Calculated properties

monoclinic PbYbF6 (C2/m) was studied in r²SCAN, where its first-neighbor distance r(Yb–F) equals 2.05 Å and its first-neighbor distance r(Pb–F) equals 2.08 Å.
Within r²SCAN, tetragonal HfCo2Cu (P4/mmm) is found to have a magnitude of the Hf spin magnetic moment with spin-orbit coupling of 0.19 Bohr magnetons, a magnitude of the Co spin magnetic moment with spin-orbit coupling of 0.73 Bohr magnetons and a net spin magnetic moment including spin–orbit interaction of 0.86 μB per formula unit.